## C (space group #227), sulfur-nitrogen pair (S_C–N_C), most stable configuration of each charge state
r2SCAN results
lowest principal value of the elastic dipole tensor for q = +2, EF = E_VBM (positive = expansive): 19.5 eV
middle principal elastic dipole moment at charge +2, Fermi level at VBM (sign convention: positive expands the crystal): 19.5 eV
largest elastic dipole eigenvalue at charge +2, Fermi energy at the valence-band maximum (positive if the lattice expands): 37.5 eV

## Si₀.₅Ge₀.₅(100) with each dimer bearing OH at its Si end and H at its Ge end, on alternating sides from dimer to dimer along the row, loss peak (mostly the O-H stretch of OH bonded to Si) in the infrared difference spectrum (after less before, reacting groups only, field normal to the surface, 20 cm-1 line width) of the step O-H* + SiMe3(NMe2) → O-SiMe3* + HNMe2, cell area 1.2 nm²
r2SCAN+rVV10 results
remark: one random arrangement of the alloy; the product may have lower forms
harmonic normal-mode frequency: 3801 cm-1

## amorphous HfO2 with 6.7 F per nm², surface Hf atom (bonded to 3 O and 4 F, and to N of the adsorbate; 2.7 Å below the adsorbate-free surface's top heavy atom) beside intact adsorbed N2, coverage 0.84 per nm²
PBEsol ΔSCF on r2SCAN+rVV10 geometries results
remark: its lab check passed, but had no case like this; one small patch, and a learned potential made the glass; the surface is metastable, as it has a lower form; its calibration, in a metal, may not carry over; less sure for a transition metal in a compound
BE(Hf 4f7/2) relative to E_vac of the surface prior to adsorption (single-line experimental calibration): 22.43 eV

## the reaction AlH(CH3)2* → Al(CH3)2* + H* on Al/Rh-terminated RhAl(110) precovered with 3.0 CH2CHCH2 per nm², 1.01 nm² cell
rev-vdW-DF2 results
remark: this method missed its lab check on clean surfaces' barriers
reaction barrier measured from the adsorbed reactant: 0.15 eV
reverse barrier referenced to the products adsorbed separately: 0.30 eV
ETS relative to the gas-phase reactant: -2.23 eV

## α-cristobalite SiO₂(101) with 4.9 Si-CH₃ per nm², etch step (*O)3Si(CH3) + HF(g) + HF(g) → (*O)2SiF(CH3) + *OH + HF(g) (HF breaking the Si-O back bond, with a second HF as the proton's relay), 1.63 nm² surface cell
r2SCAN+rVV10 results
remark: not checked against measurements
pre-reaction coadsorption energy of the two molecules (negative values indicate binding): -0.97 eV
ΔE (separated reactants → separated products): 0.48 eV
ΔE on going from isolated reactants to isolated products at the preferred site among those tested: -0.51 eV
energy of the adsorbed products relative to the separated reactants: 0.25 eV

## S/h-BN (one atom on a free-standing monolayer with a single B vacancy)
transition-state theory on HSE06-D3(BJ) on r2SCAN+rVV10 geometries results
remark: not checked against measurements; only between two bound sites, not for getting free; leaving the opening costs more; rough, by a factor of ten or more; no tunnelling
log_10[k(25 °C)/s⁻¹] for crossing the sheet-penetration barrier from the site where it lands: -31.9
log_10[k(400 °C)/s⁻¹] for crossing the sheet-penetration barrier from the site where it lands: -6.9

## Ni in place of one Ta atom 0.9 Å below the N-terminated ε-TaN(10-11) surface
rev-vdW-DF2 results
remark: a host atom moved far off its site
signed vertical distance of Ni above the clean slab's top atoms: -1.33 Å
off-center displacement of Ni: 0.50 Å
nearest-neighbor Ni–N distance: 1.94 Å
nearest-neighbor Ni–Ta distance: 2.56 Å
q_Bader(Ni): 0.08 e
maximum relaxation distance of any host atom: 1.23 Å

## aqueous cleavage of the Si-As bond of SiH2(OH)-AsH2 (a cluster model of arsenic-doped silicon) by HF2⁻ with NH4⁺, 3 extra explicit H2O, [preassociated etchant] = 1 M, associative mechanism
r2SCAN-D4/SMD//B3LYP-D4 results
remark: this method missed its lab check
activation free energy at 25 °C (largest rise from the reactants or any earlier minimum): 44.6 kJ mol⁻¹
decadic logarithm of the Eyring–Polanyi rate per bond in s⁻¹ at 25 °C with the pre-formed etchant complex at 1 mol dm⁻³: 5.0

## indium zinc oxide (amorphous, 5 In per 1 Zn), O atom (bonded to 4 In; 3.03 Å from the defect) at an O vacancy holding one H (charge +1; as H on metal; the missing O was bonded to 3 In; nearest metals In at 2.0 Å, In at 2.3 Å, In at 2.3 Å, Zn at 3.0 Å and In at 3.4 Å)
LAK on r2SCAN geometries results
remark: such values missed their lab check; a learned potential made the glass
nuclear quadrupole coupling constant C_Q of ¹⁷O: -1.97 MHz

## amorphous Ga-Zn oxide (Ga:Zn = 2:1), O atom (bonded to 2 Ga and 1 Zn; 2.82 Å from the defect) at interstitial H (charge -1; as H on metal; nearest metals Ga at 1.6 Å, Zn at 1.8 Å, Ga at 2.9 Å, Ga at 3.2 Å and Zn at 3.2 Å)
r2SCAN results
remark: not checked against measurements; a learned potential made the glass; usually not the lowest form at this charge; without the cell's charged background, about 0.2 eV higher per unit of positive charge; with the core hole its sign may differ
initial-state O 1s core-level shift (CLS) from the mean O binding energy in the defect-free film: -0.36 eV
initial-state O 1s core-level binding energy shift relative to the same atom in the defect-free structure: -0.14 eV

## Ta₂O₅ (amorphous, OH coverage 4.7 nm⁻²), reaction O-H* + Hf(NEtMe)4 → O-Hf(NEtMe)3* + HNEtMe (first ligand exchange), 1.27 nm² supercell
rev-vdW-DF2//r2SCAN+rVV10 results
remark: not checked against measurements; one patch of a glass that a learned potential made
ΔE_rxn (separated reactants → separated products): -2.03 eV
final-state energy with the by-product desorbed, referenced to the isolated reactants (best site found): -2.19 eV
ΔE (separated reactants → adsorbed products, before desorption): -2.77 eV
ΔE for desorption of the volatile product: 0.73 eV

## NH₂/H-terminated AlN(10-10) (one NH₂ per surface Al, one H per surface N), reaction N-H* + N-Ti(NH2)3* → (N)2Ti(NH2)2* + NH3 (condensation; following N-H* + TiCl4 → N-TiCl3* + HCl and then N-TiCl3* + NH3 → N-TiCl2(NH2)* + HCl and then N-TiCl2(NH2)* + NH3 → N-TiCl(NH2)2* + HCl and then N-TiCl(NH2)2* + NH3 → N-Ti(NH2)3* + HCl; the grafted Ti is bonded to one NH and one NH2 of the surface), 0.93 nm² supercell
r2SCAN+rVV10 results
remark: not checked against measurements; the path ends above the lowest product, and the step's own rise may be far lower
maximum rise in energy from any state to a later one on the full reaction and desorption profile: 0.89 eV